* (2×2)-O/Ru(0001) (0.25 ML, hcp hollow), C atom (in CH3O3S; bonded to 3 H and S) of reacted MeSO3H (split into CH3O3S (on Ru) and H (on O)), coverage 0.99 per nm²: r2SCAN ΔSCF on r2SCAN+rVV10 geometries (remark: not checked against measurements; other products may be lower) initial-state part of the C 1s shift (relative to C bonded to 3 H and S in gaseous MeSO3H, after adding the adsorbate-free surface's work function) 1.20 eV
* the reaction CH3CH* → CH3* + CH* on Si-terminated CoSi2(111): rev-vdW-DF2 C–C distance at the transition state (breaking bond) 2.08 Å, magnitude of the imaginary vibrational wavenumber at the saddle point, slab kept rigid 480 cm^-1, q_ads(TS), net Bader charge -1.13 e, ZPE difference between transition state and initial state -0.10 eV
* gaseous BClI2, name: chlorodiiodoborane: PBE0-D3(BJ)//ωB97X-D3(BJ) vertical IP 9.29 eV
* amorphous SiO2 with 4.1 OH/nm², reaction O-H* + hexyne → O-(hexyne·H)* (hexyne = 3-hexyne), 1.45 nm² cell: HSE06-D3(BJ)//r2SCAN+rVV10 (remark: r2SCAN+rVV10 missed its lab check on barriers; one patch of a glass that a learned potential made; the slab has a lower form) Ea from the adsorbed state 1.81 eV, energy of the transition state with respect to the separated reactants 0.88 eV
* gaseous SiCl3(NHMe), name: trichloro(methylamino)silane: ωB97X-D3(BJ) Hirshfeld charge of the silicon atom 0.38 e, least positive chlorine partial atomic charge (Hirshfeld) -0.12 e, maximum Cl partial atomic charge (Hirshfeld) -0.10 e, Hirshfeld charge on the methylamido ligand -0.06 e
* gaseous SnCl2(NMe3)⁻, doublet, in loosely held pieces, anion of: dichloro(trimethylamine)tin: ωB97X-D3(BJ) shortest tin–chlorine distance 2.481 Å, Sn–N distance 5.194 Å
* neutral Br atom interacting with a neutral Bi atom in vacuum, lowest electronic state found, spin-unrestricted: scalar-relativistic LDA (remark: unlike r2SCAN's) number of spin-up minus spin-down electrons with the atoms 0.4 Å apart 2
* AlN (aluminum nitride), carbon-oxygen pair (C_N–O_N), in its lowest form at each charge: r2SCAN meta-GGA (remark: not checked against measurements) Ω_rel at q = 0 3.1 Å³, rate of change of formation energy with (001) in-plane biaxial tensile strain at charge 0 -77 meV/%, dE_f/dε for uniaxial stress ∥ [100] (ε > 0 in tension, q = 0, min. over orientations) -30 meV/%, strain derivative of the defect formation energy for uniaxial stress along [100] (tensile strain positive), charge state 0, maximum over defect orientations -22 meV/%
* gaseous RhCp(chd), name: (1,3-cyclohexadiene)(cyclopentadienyl)rhodium: ωB97X-D3(BJ) Hirshfeld charge of the rhodium atom 0.33 e, total Hirshfeld charge of the cyclopentadienyl group -0.15 e, Hirshfeld charge on the 1,3-cyclohexadiene ligand -0.18 e
* vapor-phase WOCl4(OH2) splitting into neutral WOCl4 and H2O fragments: r2SCAN-D4//ωB97X-D3(BJ) (remark: not checked against measurements) ΔE_diss(0 K) 0.60 eV
* MnCl2 (10-14), reaction Mn(PMe3)2* + 2 Cl* → Mn vacancy + MnCl2(PMe3)2(g) at a top Mn atom (originally bonded to 5 Cl), 1.58 nm² cell: HSE06-D3(BJ)//r2SCAN+rVV10 (remark: not checked against measurements; a state may be metastable) energy to desorb the etch product 2.80 eV
* amorphous HfO2 with 6.7 OH per nm², reaction HfCl4 → HfCl3* + Cl* at a full inhibitor layer of benzenethiol (bound by PhSH + OH* → C6H5S* + H2O; 4.2 per nm²), less one molecule per cell,, 1.19 nm² cell, gas at 10 Pa: transition-state theory on rev-vdW-DF2//r2SCAN+rVV10 (remark: not checked against measurements; one patch of a glass that a learned potential made; the product can fall back, so it assumes a further step that takes 1 s; the top may be a constrained point on the way into the layer; with estimated vibrations) log10 of the site-normalised net rate (s⁻¹) at 150 °C, parallel reactions not considered -11.9, log10 of the site-normalised net rate (s⁻¹) at 250 °C, parallel reactions not considered -12.2, log10 of the site-normalised net rate (s⁻¹) at 350 °C, parallel reactions not considered -12.4
* amorphous In-Ga-Zn oxide (In:Ga:Zn = 2:1:1), O atom (neighbours Ga at 1.85 Å (which has 5 O), Zn at 2.10 Å (4 O), Zn at 2.10 Å (4 O), In at 2.17 Å (6 O); 2.37 Å from the defect) at interstitial H (charge -1; as H on metal; nearest metals In at 1.8 Å, Zn at 1.9 Å, Zn at 1.9 Å, Zn at 2.3 Å and Ga at 3.2 Å): r2SCAN ΔSCF (remark: not checked against measurements; a learned potential made the glass; usually not the lowest form at this charge; without the cell's charged background, about 0.2 eV higher per unit of positive charge) O 1s core-level shift (CLS) from the mean O binding energy in the pristine film -0.06 eV
* interstitial O in amorphous InGaZnO4, at a site where it rests at charge 0 as a peroxide ion, with O bonded to Ga at 1.84 Å, In at 2.18 Å, and O bonded to Zn at 1.98 Å, Zn at 2.02 Å, Fermi level at the conduction band minimum, against ½O2: DD-PBE0 (remark: a learned potential made the glass; not checked against measurements, and a related check on crystals missed; a single hole may be bound too weakly; one site in one model) formation energy in charge state -1 -0.02 eV
* dissociation of adsorbed CH3NH2 to adsorbed CH3 and NH2 on Si-terminated HfSi(210) (lattice constants b < c < a): harmonic transition-state theory on rev-vdW-DF2 (remark: this method missed its lab check on barriers) base-10 logarithm of the forward reaction rate constant in s⁻¹ at 200 °C -8.4, base-10 logarithm of the forward reaction rate constant in s⁻¹ at 300 °C -4.7, base-10 logarithm of the forward reaction rate constant in s⁻¹ at 400 °C -2.1, log10 of the reverse rate constant in s⁻¹ at 300 °C, per site at unit coverages -4.1, log10 of the reactive sticking coefficient at 300 °C -8.8
* MoSSe-on-WSe2 heterobilayer in AbA BaB registry (Se-Mo-S with Se at the interface), sites lettered from the bottom, anions in capitals, strained to a common lattice: rev-vdW-DF2 with spin-orbit coupling (remark: not checked against measurements) energy of the valence band top at K measured from the vacuum level above -5.837 eV, fraction of the VBM probability density in layer 1 from the bottom 98 %, fraction of the VBM probability density in layer 2 from the bottom 2 %, CBM energy at 0.55 of the distance from Γ to K, referenced to the top-surface vacuum level -4.817 eV, layer 1 contribution to the CBM (layers counted from the bottom) 53 %, layer 2 contribution to the CBM (layers counted from the bottom) 47 %
* GaP (F-43m), Se on P's site at the intrinsic stacking fault on (111), charge +1, relative to its site in the bulk on the polar fault's lower-energy side: HSE06 on r2SCAN geometries (VASP) (remark: not checked against measurements; uncertain by about 0.005 eV from the potential step across the fault) relative defect energy ΔE at a hexagonal (h) site 0.4 Å from the fault mid-plane towards the anion-polar face -0.019 eV, segregation energy in a hexagonally stacked layer 2.8 Å from the fault centre towards the cation face -0.019 eV
* Br atom transfer from adsorbed SiBr2Cl2 to the Si-terminated Mo5Si3(110) surface, leaving SiBrCl2*: optB88-vdW//rev-vdW-DF2 (remark: not checked against measurements) reaction energy relative to isolated adsorbed species, without coadsorbate interactions -1.75 eV
* amorphous multicomponent oxide with In, Ga and Zn cations in a mole ratio of 2:1:2, O atom (bonded to 2 Ga and 2 Zn; 2.99 Å from the defect) at interstitial H (charge +1; as a hydroxyl; nearest metals Ga at 2.3 Å, Ga at 2.3 Å, Zn at 2.7 Å, In at 2.8 Å and Zn at 3.0 Å): LAK on r2SCAN geometries (remark: such values missed their lab check; a learned potential made the glass) ¹⁷O NMR quadrupolar coupling parameter C_Q 4.26 MHz
* amorphous In-Zn oxide (In:Zn = 1:3), Zn atom (bonded to 4 O; 3.73 Å from the defect) at an O vacancy holding one H (charge +1; as H on metal; the missing O was bonded to 2 In and 1 Zn; nearest metals Zn at 1.8 Å, In at 2.1 Å, Zn at 2.7 Å, In at 2.7 Å and Zn at 2.9 Å): r2SCAN meta-GGA (remark: such values missed their lab check; a learned potential made the glass; includes a lasting rearrangement of the glass) QCC C_Q for Zn-67 19.9 MHz, quadrupolar asymmetry 0.54
* an isolated pair of neutral Li and Re atoms, lowest electronic state found, relative to the separate atoms: scalar-relativistic MP2 (remark: not checked against measurements; lacks spin-orbit coupling, which matters here) pair interaction energy at an interatomic distance of 0.7 Å 121.9 eV, pair interaction energy at an interatomic distance of 0.8 Å 74.44 eV, pair interaction energy at an interatomic distance of 0.9 Å 46.01 eV, pair interaction energy at an interatomic distance of 1 Å 28.73 eV, pair interaction energy at an interatomic distance of 1.1 Å 18.29 eV, pair interaction energy at an interatomic distance of 1.2 Å 12.05 eV
* the gas-phase dissociative ionization e⁻ + AsS2 → AsS + S⁺ + 2 e⁻: PBE0-D3(BJ)//ωB97X-D3(BJ) (remark: not checked against measurements) thermochemical reaction threshold ΔE(0 K) 13.16 eV
* reaction Ti(N(CH3)2)3(NH2)(Cp)* → Ti(HN(CH3)2)(N(CH3)2)2Cp(NH)* on N/Ti-terminated TiN(100): optB88-vdW//rev-vdW-DF2 (remark: this method puts whole depositions too far uphill) reaction energy relative to isolated adsorbed species, without coadsorbate interactions -0.91 eV
* the gas-phase ion-pair formation e⁻ + MoO2Cl2(OMe2) → MoO2Cl2⁻ + Me2O⁺ + e⁻: r2SCAN-D4//ωB97X-D3(BJ) (remark: not checked against measurements) thermochemical reaction threshold ΔE(0 K) 7.50 eV
* Ru2Si (ruthenium silicide) (Pnma), missing ruthenium atom (v_Ru), the 4c Ru site whose nearest neighbor is Si at 2.44 Å: PBEsol + defect scattering theory (remark: not checked against measurements) average residual resistivity per at.% over crystal directions, dilute limit 46.4 μΩ cm per at.%
* Cu_n (n = 4) on O-precovered W(110) (½ ML O in threefold hollows, 2×1 periodicity), lowest flat-lying form: r2SCAN+rVV10 minimum Cu-Cu interatomic distance in the cluster 2.26 Å, minimum distance to surface O atoms 1.95 Å, total Bader charge of the cluster 0.27 e, net Hirshfeld spin moment of the cluster 0.0 μ_B, E_adh (vs. isolated cluster at its as-adsorbed geometry, positive if bound) 7.52 eV
* gaseous CH3CH2CHCH2CH2CH3: ωB97M-V//ωB97X-D3(BJ) (remark: not checked against measurements; the ion is at best metastable) electron affinity (adiabatic) -0.02 eV
* gas-phase dissociation Te(NMe2)⁺ → Te⁺ + NMe2: ωB97M-V//ωB97X-D3(BJ) (remark: not checked against measurements; spin-contaminated) ΔE_diss(0 K) 3.31 eV
* SiPh(OMe)3 adsorbed on Si(100)-(2×1), with one Cl on each dimer atom, coverage 0.42 per nm², intact: r2SCAN+rVV10 total Bader charge summed over the adsorbate atoms, net of nuclear charge 0.02 e, adsorption-induced vacuum level shift -0.22 eV
* gaseous Ru(CO)3(NCMe)⁺, cation of: (acetonitrile)tricarbonylruthenium: ωB97M-V//ωB97X-D3(BJ) ground-state spin multiplicity (2S + 1) 2
* Si–Ge bond oxidation in Si(SiH3)2(OH)-GeH3 (SiGe cluster model) by aqueous H2O2, 3 further explicit waters, etchant at 1 mol/L, multistep oxidation: ωB97M-V/SMD//B3LYP-D4 (remark: this method missed its lab check; in ωB97M-V/SMD it lies below a neighboring minimum, so is no barrier from that side) ΔG‡(TS1) vs. separated reactants (Si–O formation + H transfer, 25 °C) 71.0 kJ mol⁻¹
* the gas-phase dissociative ionization e⁻ + SiHMeCl2 → SiHMeCl⁺ + Cl + 2 e⁻: ωB97M-V//ωB97X-D3(BJ) (remark: not checked against measurements) thermochemical reaction threshold ΔE(0 K) 12.02 eV